{"formula": "a-InGaZnO (In:Ga:Zn = 1:1:2)", "case": "O atom (neighbours Ga at 1.85 Å (which has 4 O), Zn at 1.98 Å (3 O), Zn at 2.01 Å (4 O), Zn at 2.29 Å (4 O); 2.66 Å from the defect) at an O vacancy holding one H (charge -1; as H on metal; the missing O was bonded to 1 In and 2 Zn; nearest metals Zn at 1.6 Å, Zn at 1.9 Å, In at 2.0 Å, Zn at 3.0 Å and Zn at 3.1 Å)", "xc": "r2SCAN ΔSCF", "remark": "not checked against measurements; a learned potential made the glass; it may ionize in a larger cell; metals trap two of the electrons, and in HSE06 such forms are almost never as stable as charge +1; without the cell's charged background, about 0.2 eV higher per unit of positive charge", "core-level O 1s binding-energy shift (relative to its element's mean in the defect-free film) [eV]": -0.09}
{"formula": "GaN(10-10) slab with a single H adsorbed on every top-layer N and a single NH2 on every top-layer Ga", "case": "band of the rock of NH2 bonded to Ga (mixed with the wag of NH2 bonded to Ga; 6 modes per cell), in-plane cell area of 1.0 nm²", "xc": "rev-vdW-DF2", "remark": "not checked against measurements", "infrared intensity (per cell, field normal to the surface) [km/mol]": 1.6}
{"formula": "Si2Cl6 adsorbed on bare monoclinic ZrO2(-111)", "case": "coverage 0.75 per nm², intact", "xc": "HSE06-D3//r2SCAN+rVV10", "remark": "not checked against measurements; at best metastable, as a reacted form is lower in r2SCAN+rVV10", "adsorption energy (negative if bound) [eV]": -2.45}
{"formula": "4H-silicon carbide", "case": "Fe_Si defect, 4H polytype, charge +1, spin 3/2, on the hexagonal site of Si, about C3v symmetry, nucleus: Si with 4 C at 1.87 to 1.89 Å, 3.13 Å from the atom with the most spin, mean of 3 alike", "xc": "HSE06 hybrid DFT", "remark": "the ground state is unsure; the isotropic part lacks core polarization", "isotropic ²⁹Si hyperfine coupling a [MHz]": -11.8, "axial ²⁹Si hyperfine coupling b (A∥ = a + 2b) [MHz]": -1.26}